Computed values

r2SCAN, from the optical spectrum gives orthorhombic NiTa2B2 in Immm a free-carrier plasma frequency ω_p of 4.59 eV. r2SCAN predicts that trigonal V5Ba5O14 in P-3m1 has a mean atomic volume of 14.5 Å3/atom. Boltzmann equation in r2SCAN+rVV10 predicts that triclinic In3CuSe5 in P1 has a wave-like tunneling fraction of the lattice thermal conductivity at room temperature from the Boltzmann transport equation with r2SCAN of 2.56 %, a r2SCAN Boltzmann-transport lattice thermal conductivity anisotropy (highest/lowest direction) at room temperature of 1.20, a r2SCAN BTE phonon thermal conductivity κ_ph in the direction of poorest heat conduction at room temperature of 3.02 W/m-K, a r2SCAN BTE mode-averaged phonon linewidth normalized by frequency at room temperature of 1.88 %, a r2SCAN BTE lattice thermal conductivity at room temperature, averaged over x, y and z of 3.27 W/m-K and an average lattice thermal conductivity at room temperature for a grain size of 20 nm (r2SCAN+rVV10) of 0.931 W/m-K. r2SCAN+rVV10 gives monoclinic In4Te2Se3 in C2/m a shear modulus of 23 GPa and an E of 60 GPa.